crystal & space group & system & functional & remark & result \\
\hline
diffusion of the interstitial H along the (114)[1-10] symmetric tilt grain boundary in C11b WSi2 & - & - & GGA-PBEsol & not checked against measurements & Em along [1-10] 0.77 eV; Em along [22-1] 1.13 eV; minimum migration barrier over directions, relative to the bulk value 0.39 eV; migration barrier in the easiest direction minus the bulk's, plus the segregation energy -0.65 eV \\
diffusion of the Al vacancy along the coincidence interface of IrAl(110) with Ta-terminated WC-type TaN(0001) & - & 9:16 heterointerface supercell, azimuthal angle 5.9°, misfit strain of -0.4% and -4.2% accommodated in TaN & RPBE & the same calculation in r2SCAN missed its lab check; an idealized interface & Em along [001] 1.73 eV; Em along [1-10] 1.73 eV; minimum migration barrier over directions, relative to the bulk value -0.49 eV; migration barrier in the easiest direction minus the bulk's, plus the segregation energy 0.34 eV \\
MgO & Fm-3m & migration of the Ge interstitial, path: the lowest for long-range travel, charge +2 & GGA-PBEsol & not checked against measurements & migration energy ΔEm 1.55 eV; ΔVm (> 0 if the migration barrier rises under compression) 3.7 Å3; strain derivative of the migration barrier for biaxial strain in the (001) plane (tensile positive), minimum over orientations -249 meV/%; strain derivative of the migration barrier for biaxial strain in the (001) plane (tensile positive), maximum over orientations 49 meV/%; lower limit over orientations of the slope of hopping barrier versus tensile strain, uniaxial loading along [110] -154 meV/%; max. dE_m/dε over orientations (uniaxial stress ∥ [110], tensile ε > 0) 23 meV/% \\
rock-salt TiN & Fm-3m & migration of the O interstitial, path: the lowest for long-range travel & GGA-PBEsol & not checked against measurements & migration energy ΔEm 1.14 eV; ΔVm (> 0 if the migration barrier rises under compression) 0.6 Å3; dE_m/dε for in-plane biaxial strain, (001) plane (ε > 0 in tension) -18 meV/%; slope of the hopping barrier versus tensile strain for uniaxial loading along [100] -8 meV/% \\
missing aluminum atom on the D022 Al3Hf(101) surface terminated by aluminum & - & unreconstructed surface, lowest-energy termination & r2SCAN meta-GGA & this method missed its lab check on pure metals' adatoms & migration barrier parallel to [010] 0.55 eV; ΔEf + ΔEm for diffusive transport along [010], stoichiometric crystal at 300 °C 0.72 eV; Em⊥, migration barrier perpendicular to the [010] direction 0.81 eV; Ea of diffusion ⊥ [010], formation energy included, stoichiometric crystal at 300 °C 0.99 eV \\
Ni adatom on Ni/Si-terminated fluorite NiSi2(110) & - & ideal, unreconstructed surface & r2SCAN meta-GGA & this method missed its lab check on pure metals' adatoms; a lower path may exist; this ideal face wouldn't be stable in equilibrium & Em⊥, migration barrier perpendicular to the [-110] direction 1.48 eV \\
monoclinic ZrO2 & P21/c & In migration by the interstitial mechanism, path: the lowest for long-range travel within one plane, charge +3 & GGA-PBEsol & not checked against measurements & migration energy ΔEm 2.06 eV \\
Si vacancy on Si-terminated A15 Mo3Si(110) & - & unreconstructed surface, lowest-energy termination & RPBE & the same calculation in r2SCAN missed its lab check on pure metals' adatoms; uses lower magnetic states in which it wasn't relaxed & migration barrier parallel to [001] 2.23 eV; ΔEf + ΔEm for diffusive transport along [001], stoichiometric crystal at 300 °C 3.88 eV; Em⊥, migration barrier perpendicular to the [001] direction 2.29 eV; Ea of diffusion ⊥ [001], formation energy included, stoichiometric crystal at 300 °C 3.94 eV \\
Hf2Si & I4/mcm & Si_Hf–V_Hf defect complex & GGA-PBEsol & the same calculation in r2SCAN missed its lab check on diffusion in compounds & migration energy along the c axis 1.83 eV; Ea of diffusion along [001], formation energy included, stoichiometric material at 300 °C 7.73 eV; activation energy for c-axis migration, measured from the lowest-lying metastable configuration on the path 1.60 eV \\
V2N & P-31m & W migration by the vacancy mechanism, on V's site, paired with a vacancy of V & HSE06 on r2SCAN geometries & not checked against measurements; a lower path may be missing; a hybrid on so coarse a k-mesh is unreliable in a metal; activation energies built on it missed their lab check & migration barrier in all three dimensions 1.53 eV \\
single Zr vacancy on Al3Zr(100) (L12 structure, Al/Zr termination) & - & unreconstructed surface, lowest-energy termination & GGA-PBEsol & the same calculation in r2SCAN missed its lab check on pure metals' adatoms & migration activation energy 2.86 eV; Ea of diffusion, formation energy included, stoichiometric crystal at 300 °C 3.52 eV \\
beta-Si3N4 & - & migration of the Ag interstitial, path: the lowest for long-range travel along one line, charge +1 & GGA-PBEsol & not checked against measurements & migration energy ΔEm 0.09 eV; ΔVm (> 0 if the migration barrier rises under compression) 0.1 Å3; dE_m/dε for in-plane biaxial strain, (001) plane (ε > 0 in tension) -8 meV/%; slope of the hopping barrier versus tensile strain for uniaxial loading along [100] -2 meV/% \\
Al3Sc & Pm-3m & Pd diffusion via vacancies, substituting for Al, as a complex with a vacant Al site & optB86b-vdW on r2SCAN geometries & not checked against measurements; activation energies built on it missed their lab check & migration barrier in all three dimensions 1.30 eV; peak energy of the highest impurity–vacancy exchange step, measured from the most strongly bound impurity–vacancy pair 1.30 eV \\
MnP-type NiSi & Pnma & B migration by the interstitial mechanism, path: the lowest for long-range travel along one line & r2SCAN meta-GGA & not checked against measurements & migration energy ΔEm 0.94 eV \\
calcium adatom on the mixed calcium–silicon-terminated (10-11) face of CaSi2 in the R-3m structure & - & unreconstructed surface, lowest-energy termination & RPBE & the same calculation in r2SCAN missed its lab check on pure metals' adatoms; uses lower magnetic states in which it wasn't relaxed; this ideal face wouldn't be stable in equilibrium & migration barrier parallel to [010] 0.99 eV; ΔEf + ΔEm for diffusive transport along [010], stoichiometric crystal at 300 °C 1.46 eV \\
hafnon (HfSiO4) & - & migration of the F interstitial, path: the lowest for long-range travel along one line, charge +1 & HSE06 hybrid DFT & not checked against measurements & migration energy ΔEm 2.15 eV \\
extra Al atom adsorbed on the terminating Al/Hf layer of CrB-type HfAl(001) & - & ideal, unreconstructed surface & GGA-PBEsol & the same calculation in r2SCAN missed its lab check on pure metals' adatoms; this ideal face wouldn't be stable in equilibrium & migration barrier parallel to [100] 0.45 eV; Em⊥, migration barrier perpendicular to the [100] direction 1.69 eV \\
β-Ga2O3 & - & migration of the Sb interstitial, path: the lowest for long-range travel along one line, charge +3 & r2SCAN meta-GGA & not checked against measurements & migration energy ΔEm 0.98 eV \\
polar orthorhombic HfO2 & Pca21 & migration of the Si interstitial, path: the lowest for long-range travel along one line, charge 0 & r2SCAN meta-GGA & not checked against measurements & migration energy ΔEm 1.41 eV \\
TaN & P-6m2 & Ru migration by the interstitial mechanism & PBEsol on r2SCAN geometries & not checked against measurements & barrier to migration parallel to the (001) plane 2.02 eV; upper bound on the 3D migration barrier 3.47 eV; highest saddle-point energy along the Ru diffusion path relative to bulk Ru 13.43 eV \\
Ta4N3 & I4/mmm & migration of the W interstitial, chemically ordered alloy & PBEsol on r2SCAN geometries & not checked against measurements & barrier to migration parallel to the (001) plane 2.58 eV; migration barrier in all three dimensions 3.06 eV; highest saddle-point energy along the W diffusion path relative to bulk W 11.57 eV \\
WC & P-6m2 & Si diffusion via vacancies, substituting for W, as a complex with a vacant W site & r2SCAN meta-GGA & not checked against measurements; activation energies built on it missed their lab check & barrier to migration parallel to the (001) plane 3.51 eV; upper bound on the 3D migration barrier 4.32 eV; peak energy of the highest impurity–vacancy exchange step, measured from the most strongly bound impurity–vacancy pair 0.70 eV \\
BN & F-43m & P migration by the vacancy mechanism, path: the lowest for long-range travel, on N's site, paired with a vacancy of N, charge +1 & HSE06 hybrid DFT & not checked against measurements & migration energy ΔEm 7.29 eV; ΔVm (> 0 if the migration barrier rises under compression) 3.5 Å3; strain derivative of the migration barrier for biaxial strain in the (001) plane (tensile positive), minimum over orientations -380 meV/%; strain derivative of the migration barrier for biaxial strain in the (001) plane (tensile positive), maximum over orientations 253 meV/%; lower limit over orientations of the slope of hopping barrier versus tensile strain, uniaxial loading along [110] -253 meV/%; max. dE_m/dε over orientations (uniaxial stress ∥ [110], tensile ε > 0) 167 meV/% \\
TiB2 & P6/mmm & Mo diffusion via vacancies, substituting for Ti, as a complex with a vacant Ti site & optB86b-vdW on r2SCAN geometries & not checked against measurements; activation energies built on it missed their lab check & barrier to migration parallel to the (001) plane 7.19 eV; upper bound on the 3D migration barrier 9.56 eV; peak energy of the highest impurity–vacancy exchange step, measured from the most strongly bound impurity–vacancy pair 7.19 eV \\